Computed values

| Formula | System | Method | Remark | Net s spin on the atom (in its PAW sphere) [electrons] | Net p spin on the atom (in its PAW sphere) [electrons] | Net d spin on the atom (in its PAW sphere) [electrons] |
|---|---|---|---|---|---|---|
| melt-quenched amorphous InGaZnO4 (quench rate 3 K/ps) | Zn atom (neighbours O at 1.94, 2.04 and 2.06 Å; nearest metal Ga at 2.88 Å; 1.97 Å from the defect) at an O vacancy (charge +1; the missing O was bonded to 1 In, 1 Ga and 2 Zn; nearest metals Ga at 1.9 Å, Zn at 2.0 Å, Zn at 2.3 Å, In at 2.5 Å and Zn at 3.0 Å) | LAK on r²SCAN geometries | a learned potential made the glass; this form is never the stable one in HSE06 | 0.030 | 0.033 | 0.009 |